Calculated properties

HSE06 run on hexagonal CeCuGe [P6₃/mmc, hexagonal], neutral Ce vacancy, relative to the pure elements, supercell of 24 atoms (remark: doubtful: it includes the strain energy of another functional's geometry) finished: formation enthalpy = 5.27 eV
r²SCAN run on Na2CrO4 [I-42m], neutral Cr vacancy, 28-atom cell, from the pure elements (remark: doubtful) finished: formation enthalpy = 14.52 eV
r²SCAN run on tetragonal NiAuIn₄ [P4/mmm, tetragonal], neutral In vacancy, relative to the pure elements, supercell of 24 atoms (remark: doubtful) finished: formation enthalpy = 1.42 eV
PBEsol run on La3ZnO6 [Cmc21], neutral Zn-on-La antisite (site 1 of 2), 40-atom cell, from the pure elements finished: formation enthalpy = 8.75 eV
HSE06 run on tetragonal Sc₂ZrIr₉ [P4/mmm, tetragonal], neutral Sc vacancy, relative to the pure elements, supercell of 24 atoms (remark: doubtful: it includes the strain energy of another functional's geometry) finished: formation enthalpy = 5.73 eV
PBEsol run on tetragonal RuPt₁₄Pd [P4/mmm, tetragonal], neutral Pt vacancy (site 2 of 5), relative to the pure elements, supercell of 32 atoms finished: formation enthalpy = 1.23 eV
LDA run on trigonal TiSi₂C₃ [P3m1, trigonal], neutral Si-on-C antisite (next to 1 Si and 3 Ti), relative to the pure elements, supercell of 54 atoms (remark: doubtful: it includes the strain energy of another functional's geometry) finished: formation enthalpy = 3.18 eV
SevenNet-0 (machine-learned potential) run on rhombohedral Hg₂Zn₃S₃Se₂ [R3m, rhombohedral], neutral Zn vacancy (site 1 of 3), relative to the pure elements, supercell of 40 atoms finished: formation enthalpy = 2.09 eV
PBEsol run on Ba2Au6Ge3 [P31m], neutral Ge vacancy, 33-atom cell, from the pure elements finished: formation enthalpy = 0.96 eV
SCAN run on cubic MgRh₂Si [Fm-3m, cubic], neutral Mg vacancy, relative to the pure elements, supercell of 32 atoms (remark: doubtful: it includes the strain energy of another functional's geometry) finished: formation enthalpy = 1.05 eV
PET-OMat-S (machine-learned potential) run on trigonal TaMo₄CN₄ [P3m1, trigonal], neutral Ta-on-Mo antisite (site 1 of 4), relative to the pure elements, supercell of 40 atoms finished: formation enthalpy = -1.89 eV
HSE06 run on hexagonal YNi₂Al₃ [P6/mmm, hexagonal], neutral Y vacancy (18-fold site), relative to the pure elements, supercell of 36 atoms (remark: doubtful: it includes the strain energy of another functional's geometry) finished: formation enthalpy = 4.32 eV
PET-OMat-S (machine-learned potential) run on SrRh6SiAs3 [P-6m2], neutral Rh interstitial, 33-atom cell, from the pure elements finished: formation enthalpy = 4.34 eV
r2SCAN+rVV10 run on tetragonal RuAsO₄ [I4₁md, tetragonal], neutral As vacancy, relative to the pure elements, supercell of 24 atoms (remark: doubtful: it includes the strain energy of another functional's geometry) finished: formation enthalpy = 3.22 eV
r²SCAN run on Y6Bi2Sb3Te [C2/m], neutral Sb interstitial, 36-atom cell, from the pure elements finished: formation enthalpy = 3.65 eV
PBEsol run on cubic Mg₂YAu [F-43m, cubic], neutral Mg-on-Y antisite, relative to the pure elements, supercell of 32 atoms finished: formation enthalpy = 1.14 eV